Within r2SCAN+rVV10, the tetragonal BaMgI₄ (110) surface [#88] is found to have a surface formation energy of 0.28 J/m^2. Within r2SCAN+rVV10, In2Ga2V2O11 [P321] is found to have a formation energy from the elements of -2.15 eV atom⁻¹. Within r2SCAN+rVV10, the monoclinic NiRuTe₄ (010) surface [#14] is found to have a surface formation energy of 0.79 J/m^2. cubic Ge₅₃Te [#216] was studied in r2SCANh, where its crystal density equals 5.25 g cm⁻³ and its energy above the lowest-energy combination of other phases equals 47 meV per atom. Within r2SCAN+rVV10, the monoclinic Cs₂BeI₄ (101̄) surface [#11] (atoms: as cut) is found to have a semilocal ionisation potential IP = E_vac − E_V of 5.18 eV and an electron affinity χ from a semilocal functional of 0.65 eV. Within DFT-r2SCAN, orthorhombic TaIrB₃ [#63] is found to have a G-modulus of 160 GPa and a Young modulus of 412 GPa. Mg2SnSe4 [Pnma] was studied in r2SCAN+rVV10, where its volume per atom equals 24.9 Å3/atom. Within DFT-r2SCAN, rhombohedral Ni₄GaSi₇ [#160] is found to have a volume per atom of 13.1 Å3/atom. Within DFT-r2SCAN, monoclinic BaB₅C₂N₂H₃ [#7] is found to have a bulk elastic modulus of 97 GPa. Within the study of a defect (r2SCAN+rVV10, against HSE06's band edges), interstitial H in HgZnSi2As4 [I-4] is found to have an energy of formation of the defect with the Fermi energy at the gap centre, in the growth limit that favours it of 1.71 eV. Y2Rh6Si [Fm-3m] was studied in DFT-r2SCAN, where its bulk elastic modulus equals 176 GPa. Within DFT-HSE06, Hg3W8S16 [P-3m1] is found to have a computed electronic band gap of 1.62 eV. Within r2SCAN+rVV10, rhombohedral MgThN₂ [#166] is found to have a G-modulus of 48 GPa and a Young modulus of 129 GPa. hexagonal CeNiGa [#189] was studied in DFT-r2SCAN, where its formation energy from the elements equals -0.60 eV atom⁻¹. Within r2SCAN+rVV10, monoclinic Cu₂HgSiTe₂Se₂ [#5] is found to have a flatness of the Wulff construction of 1.25 and a Wulff-shape surface energy Σγ_hkl A_hkl/ΣA_hkl of 0.49 J/m^2. Within DFT-r2SCAN, the neutral silver vacancy in orthorhombic RbAgCuVS₄ [#40] is found to have a vacancy-induced Δμ_tot of 0.00 μ_B.